We ran LDA on Rh2AlAu3S6 (#12) (remark: doubtful: it includes the strain energy of another functional's geometry) and found that its mixing energy relative to AuRhS2 and AuAlS2 in the R-3m structure is -32.27 meV per atom.